| Formula | Space group | Functional | Remark | Highest optical phonon frequency at Γ [cm⁻¹] |
|---|---|---|---|---|
| hexagonal YTlSe2 | P6_3/mmc | PBEsol | without LO-TO splitting | 225 |